Simulation summary

PBEsol on r2SCAN geometries run on hexagonal InN (No. 186), 1/3[-12-10](10-10) slip, between atomic planes 2.04 Å apart, under 2% compressive biaxial strain in the plane (remark: not checked against measurements) finished: unstable stacking fault energy (relaxed only along the normal) = 1214 mJ/m²
PBEsol on r2SCAN geometries run on cubic GaP (No. 216), 1/2[1-10](111) slip, in the shuffle set, with 10×10²⁰ free electrons per cm³ (remark: not checked against measurements) finished: unstable stacking fault energy (also relaxed sideways) = 933 mJ/m²
HSE06 on r2SCAN geometries run on cubic InAs (No. 216), 1/2[1-10](111) slip, in the shuffle set (remark: not checked against measurements; the cell has little or no gap) finished: unstable stacking fault energy (also relaxed sideways) = 822 mJ/m²
r2SCAN meta-GGA run on hexagonal BN (No. 186), 1/3[1-100](0001) slip, in the glide set (remark: not checked against measurements) finished: unstable stacking fault energy (relaxed only along the normal) = 3448 mJ/m², fraction of the slip at the energy's maximum (relaxed only along the normal) = 0.5, greatest restoring stress (relaxed only along the normal) = 77.48 GPa, fault energy after the whole slip (relaxed only along the normal) = -236 mJ/m²
PBEsol on r2SCAN geometries run on cubic CdTe (No. 216), 1/6[11-2](111) slip, in the glide set, with 10×10²⁰ free electrons per cm³ (remark: not checked against measurements) finished: unstable stacking fault energy (relaxed only along the normal) = 532 mJ/m², fault energy after the whole slip (relaxed only along the normal) = 22.2 mJ/m²
PBEsol on r2SCAN geometries run on AlN (P63mc), slip by 1/3[-1-123] on (11-22), between atomic planes 1.01 Å apart (remark: not checked against measurements) finished: unstable stacking fault energy (relaxed only along the normal) = 3720 mJ/m²
r2SCAN meta-GGA run on cubic Cu3Au (No. 221), 1/2[1-10](111) slip, between atomic planes 2.19 Å apart, under 2% compressive biaxial strain in the plane (remark: not checked against measurements) finished: unstable stacking fault energy (also relaxed sideways) = 272 mJ/m², fraction of the slip at the energy's maximum (also relaxed sideways) = 0.73
r2SCAN meta-GGA run on ZnS (F-43m), slip by 1/2[1-10] on (111), in the shuffle set (remark: not checked against measurements) finished: unstable stacking fault energy (also relaxed sideways) = 854 mJ/m², fraction of the slip at the energy's maximum (also relaxed sideways) = 0.5
HSE06 on r2SCAN geometries run on cubic ZnTe (No. 216), 1/6[11-2](111) slip, in the glide set, under 2% tensile biaxial strain in the plane (remark: not checked against measurements) finished: unstable stacking fault energy (relaxed only along the normal) = 552 mJ/m², fault energy after the whole slip (relaxed only along the normal) = 25.1 mJ/m²
RPBE on r2SCAN geometries run on cubic NiAl (No. 221), slip along [001] on the (110) plane, under 3% compressive strain along the plane's normal, counting the work against that constant stress (remark: not checked against measurements) finished: unstable stacking fault energy (also relaxed sideways) = 816 mJ/m²
RPBE on r2SCAN geometries run on orthorhombic TiSi (No. 62), slip along [010] on the (001) plane, between atomic planes 1.28 Å apart, axes b < c < a (remark: not checked against measurements) finished: unstable stacking fault energy (relaxed only along the normal) = 2811 mJ/m²
HSE06 on r2SCAN geometries run on cubic GaN (No. 216), 1/2[110](001) slip, between atomic planes 1.12 Å apart (remark: not checked against measurements) finished: unstable stacking fault energy (relaxed only along the normal) = 5206 mJ/m²
LDA on r2SCAN geometries run on cubic Al3Sc (No. 221), 1/6[11-2](111) slip, between atomic planes 2.29 Å apart, under 3% compressive strain along the plane's normal, counting the work against that constant stress (remark: not checked against measurements) finished: unstable stacking fault energy (relaxed only along the normal) = 747 mJ/m², fault energy after the whole slip (relaxed only along the normal) = 704 mJ/m²
r2SCAN meta-GGA run on TaP (I41md), slip by [1-10] on (001), between atomic planes 1.90 Å apart (remark: not checked against measurements) finished: unstable stacking fault energy (relaxed only along the normal) = 1891 mJ/m², fraction of the slip at the energy's maximum (relaxed only along the normal) = 0.25, greatest restoring stress (relaxed only along the normal) = 25.25 GPa
LDA on r2SCAN geometries run on cubic Cu (No. 225), 1/2[1-10](111) slip (remark: not checked against measurements) finished: unstable stacking fault energy (also relaxed sideways) = 202 mJ/m²
HSE06 on r2SCAN geometries run on cubic GaSb (No. 216), 1/2[1-10](111) slip, in the shuffle set, under 3% tensile strain along the plane's normal, counting the work against that constant stress (remark: not checked against measurements; the cell has little or no gap) finished: unstable stacking fault energy (also relaxed sideways) = 1021 mJ/m²
r2SCAN meta-GGA run on cubic BAs (No. 216), 1/2[1-10](111) slip, in the shuffle set, under 3% compressive strain along the plane's normal, counting the work against that constant stress (remark: not checked against measurements) finished: unstable stacking fault energy (relaxed only along the normal) = 3425 mJ/m², fraction of the slip at the energy's maximum (relaxed only along the normal) = 0.5, greatest restoring stress (relaxed only along the normal) = 35.02 GPa
PBEsol on r2SCAN geometries run on Zr (P63/mmc), slip by 1/3[-12-10] on (10-10), under 2% tensile biaxial strain in the plane (remark: not checked against measurements) finished: unstable stacking fault energy (also relaxed sideways) = 298 mJ/m²
LDA on r2SCAN geometries run on TiN (Fm-3m), slip by 1/2[1-10] on (110), under 2% compressive biaxial strain in the plane (remark: not checked against measurements) finished: unstable stacking fault energy (relaxed only along the normal) = 1763 mJ/m²
LDA on r2SCAN geometries run on hexagonal GaAs (No. 186), 1/3[-12-10](10-10) slip, between atomic planes 1.15 Å apart, between its closer planes (remark: not checked against measurements) finished: unstable stacking fault energy (relaxed only along the normal) = 1848 mJ/m²
LDA on r2SCAN geometries run on AlSb (F-43m), slip by 1/6[11-2] on (111), in the glide set, with 10×10²⁰ free electrons per cm³ (remark: not checked against measurements) finished: unstable stacking fault energy (relaxed only along the normal) = 1096 mJ/m², fault energy after the whole slip (relaxed only along the normal) = 16.4 mJ/m²
PBEsol on r2SCAN geometries run on cubic PbSe (No. 225), 1/2[1-10](111) slip (remark: not checked against measurements; the crystal is soft or unstable, so it depends on the cell's height) finished: unstable stacking fault energy (relaxed only along the normal) = 587 mJ/m²
HSE06 on r2SCAN geometries run on cubic InSb (No. 216), 1/6[11-2](111) slip, in the glide set, under 3% compressive strain along the plane's normal, counting the work against that constant stress (remark: not checked against measurements; the cell has little or no gap) finished: unstable stacking fault energy (relaxed only along the normal) = 1022 mJ/m², fault energy after the whole slip (relaxed only along the normal) = 39.4 mJ/m²
PBEsol on r2SCAN geometries run on MoP (P-6m2), slip by 1/3[11-20] on (0001) (remark: not checked against measurements) finished: unstable stacking fault energy (relaxed only along the normal) = 2618 mJ/m²